| compound | symmetry | system | theory | remark | result |
|---|---|---|---|---|---|
| trigonal LaAl₂Ge₂ | P3̄m1, No. 164 | - | RPA on RPBE's orbitals, for r²SCAN+rVV10's lowest face | - | RPA surface energy 0.87 J/m² |
| monoclinic Zr₆Nb₂O₁₇ | C2, No. 5 | (911̄) slab | r²SCAN | - | surface energy per unit area 1.35 J/m² |
| Mg3Ru2O7 | Cmc21 | - | r²SCAN | - | volume 10.3 Å^3/atom |
| hexagonal SrIr₃B₂ | P6/mmm, No. 191 | - | r²SCAN | - | volume 13.7 Å^3/atom |
| monoclinic Mg₂Si₅N₈ | Cc, No. 9 | - | the study of doping limits (r²SCAN, against HSE06's band edges) | - | n-type doping limit below the conduction band minimum 1.00 eV |
| Cu7Ge | Fm-3m | interstitial O | GGA-PBEsol | sensitive to the k-mesh | E_b of one added O atom -0.23 eV |
| orthorhombic SrAgAsO₄ | Cmcm, No. 63 | - | HSE | - | volume 15.3 Å^3/atom |
| rhombohedral tellurium disulfide | R3̄m, No. 166 | silver interstitial defect (Agᵢ) | the study of a defect (r²SCAN+rVV10, against HSE06's band edges) | - | defect formation energy at mid-gap under the most favorable growth conditions -0.51 eV; energy to form the interstitial from its elemental reservoir at a mid-gap Fermi level -0.79 eV |